Computed values

Within AM05, tetragonal Ba2V2O5 in P4/mmm, #123 is found to have a DOS within ~0.4 eV of EF of 0.524 states/eV per atom.
Nb2Mo2C3 in C2/m was studied in HISS+SOC, where its DOS within ~0.4 eV of EF equals 0.327 states/eV per atom.
The neutral zinc vacancy in tetragonal Ag9Zn2Ga in P4/mmm, #123 (24-atom host supercell) was studied in HSE06 hybrid DFT, where its DOS within ~0.4 eV of EF equals 0.253 states/eV per atom.
Within r²SCAN+SOC, neutral rhodium on the yttrium site in trigonal YRhZn in P31m, #157 (27-atom host supercell) is found to have a DOS within ~0.4 eV of EF of 0.464 states/eV per atom.
tetragonal CaZn4Al2 in I4/mmm, #139 was studied in r²SCAN+SOC, where its DOS within ~0.4 eV of EF equals 0.369 states/eV per atom.
Ce5Fe2B6 in R-3m was studied in r²SCAN-L, where its DOS within ~0.4 eV of EF equals 1.098 states/eV per atom.
Neutral selenium on the sulfur site (site 2 of 2) in trigonal ordered HfS0.5Se1.25Te0.25 in P3m1, #156 (48-atom host supercell) was studied in r²SCAN+D3(BJ), where its DOS within ~0.4 eV of EF equals 0.135 states/eV per atom.
Within GGA-PBEsol, Ge substituting for Si in LiNi2Si in Fm-3m (1 in 8) is found to have a DOS within ~0.4 eV of EF of 0.550 states/eV per atom.
A substitutional gallium impurity at the aluminum site (site 1 of 2) in tetragonal TiNbAl2 in I-4m2, #119 (1-in-18 replacement) was studied in GGA-PBEsol, where its DOS within ~0.4 eV of EF equals 0.652 states/eV per atom.
The neutral rhodium vacancy in monoclinic Mg2ZrRh in C2/m, #12 (32-atom host supercell) was studied in GGA-PBEsol, where its DOS within ~0.4 eV of EF equals 0.620 states/eV per atom.
monoclinic Yb2Au3Sn2 in C2/m, #12 was studied in r2SCAN meta-GGA (remark: doubtful: the average over energy may be far from the value at the Fermi level itself, and can even change the other way), where its DOS within ~0.4 eV of EF equals 3.837 states/eV per atom.
Within r2SCAN meta-GGA, neutral tin on the magnesium site (site 3 of 5) in tetragonal Mg12InSn3 in P4/mmm, #123 (32-atom host supercell) is found to have a DOS within ~0.4 eV of EF of 0.336 states/eV per atom.
Within r²SCAN+rVV10, Au substituting for Cu in Pd3CuGa2 in P4/mmm (1 in 4) is found to have a DOS within ~0.4 eV of EF of 0.342 states/eV per atom.
Within HSE06 hybrid DFT, the neutral sulfur vacancy (4-fold site) in rhombohedral Zr5S8 in R-3m, #166 (26-atom host supercell) is found to have a DOS within ~0.4 eV of EF of 0.287 states/eV per atom.
VRuCoGa in F-43m was studied in GGA-PBEsol, where its DOS within ~0.4 eV of EF equals 0.887 states/eV per atom, its spin polarization near EF equals 48.43 % and its max. atomic spin moment ms equals 0.682 Bohr magnetons.
Within DFT-LDA, Sn substituting for Zr in ZrSi2 in C2/c (1 in 10) is found to have a DOS within ~0.4 eV of EF of 0.256 states/eV per atom.
Y substituting for Ca (next to 10 Ag and 8 Zn) in Ca2Ag5Zn5 in Pmmm (1 in 4) was studied in GGA-PBEsol, where its DOS within ~0.4 eV of EF equals 0.450 states/eV per atom.
Within r²SCAN+D3(BJ)+SOC, the neutral yttrium vacancy in trigonal YAuSi in P31m, #157 (27-atom host supercell) is found to have a DOS within ~0.4 eV of EF of 0.329 states/eV per atom.
Within GGA-PBEsol, a neutral Ni-on-Si antisite (next to 1 Ni, 3 Si and 3 Ti) in TiNiSi4 in C2/m (36-atom cell) is found to have a DOS within ~0.4 eV of EF of 0.380 states/eV per atom.
HfTi3N in Pmn21 was studied in r²SCAN+SOC, where its DOS within ~0.4 eV of EF equals 0.726 states/eV per atom.
Within HSE06 hybrid DFT, a substitutional silver impurity at the platinum site (next to 4 Co and 8 Fe) in monoclinic Fe4CoPt3 in C2/m, #12 (1-in-12 replacement) (remark: doubtful: the cells may differ in a second way, such as a distortion that only some of them made, so their differences needn't come from the stated change) is found to have a DOS within ~0.4 eV of EF of 0.228 states/eV per atom, a spin polarization near EF of -12.76 %, a total spin magnetic moment of the cell of 65.35 Bohr magnetons and a max. atomic spin moment ms of 3.576 Bohr magnetons.
Within GGA-PBEsol, a substitutional iron impurity at the iridium site in cubic IrCoGa2 in Fm-3m, #225 (1-in-8 replacement) (remark: doubtful: the cells may be in different spin or electronic states, so their differences needn't come from the stated change) is found to have a DOS within ~0.4 eV of EF of 0.472 states/eV per atom, a spin polarization near EF of 7.24 %, a total spin magnetic moment of the cell of 0.978 Bohr magnetons and a max. atomic spin moment ms of 0.472 Bohr magnetons.
A substitutional lithium impurity at the copper site in γ-TiCu (25% Li-doped) was studied in HSE06 hybrid DFT, where its DOS within ~0.4 eV of EF equals 0.460 states/eV per atom.
Within r²SCAN+SOC, a substitutional lead impurity at the gallium site in tetragonal Mg2Rh5GaB2 in P4/mbm, #127 (1-in-4 replacement) is found to have a DOS within ~0.4 eV of EF of 0.256 states/eV per atom.
tetragonal NbPd9Ag2 in P4/mmm, #123 was studied in GGA-PBEsol, where its DOS within ~0.4 eV of EF equals 0.835 states/eV per atom.
Within GGA-PBEsol, a substitutional sulfur impurity at the carbon site (site 1 of 2) in hexagonal V4GaC3 in P6_3/mmc, #194 (5.56% S-doped) is found to have a DOS within ~0.4 eV of EF of 0.459 states/eV per atom.
A substitutional cadmium impurity at the tantalum site (site 3 of 3) in 4Ha-TaSe2 (1-in-12 replacement) was studied in rev-vdW-DF2, where its DOS within ~0.4 eV of EF equals 0.639 states/eV per atom.
The neutral sulfur vacancy (site 6 of 6) in a sheet of TaSn3S6Se2 (36-atom host supercell) was studied in r²SCAN+SOC, where its DOS within ~0.4 eV of EF equals 0.227 states/eV per atom.
Neutral gallium on the magnesium site in trigonal Mg3Y3PdGa2 in P31m, #157 (27-atom host supercell) was studied in LAK, where its DOS within ~0.4 eV of EF equals 0.566 states/eV per atom.
Within HSE06 hybrid DFT, orthorhombic Sc3Ir2Cu in Cmmm, #65 is found to have a DOS within ~0.4 eV of EF of 0.415 states/eV per atom.
Within HSEsol, TaRhP in Pnma is found to have a DOS within ~0.4 eV of EF of 0.406 states/eV per atom.
Within GGA-PBEsol, Ta10Ge7 in P-31m is found to have a DOS within ~0.4 eV of EF of 0.464 states/eV per atom.